First-principles data

MS2 gives CdPbGe2P4 (I-4) (remark: doubtful: it includes the strain energy of another functional's geometry) a ΔH_mix relative to CdGeP2 (I-42d) and PbGeP2 (I-42d) of 80.03 meV per atom.